DFT (r2SCAN) gives YNiP2 (P4/nmm) a R(450 nm) of 45 %, a R(550 nm) of 52 %, a R(633 nm) of 48 % and a R(650 nm) of 49 %.
DFT (r2SCAN) gives Co1 Cu1 Ni4 (P4/mmm) a R(450 nm) of 64 %, a R(550 nm) of 66 %, a R(633 nm) of 67 % and a R(650 nm) of 68 %.
DFT (r2SCAN) gives Ti5Rh6Pd (Immm) a R(450 nm) of 56 %, a R(550 nm) of 52 %, a R(633 nm) of 54 % and a R(650 nm) of 55 %.
r2SCAN+rVV10 gives BaIn2As (P4mm) a R(450 nm) of 55 %, a R(550 nm) of 47 %, a R(633 nm) of 46 % and a R(650 nm) of 46 %.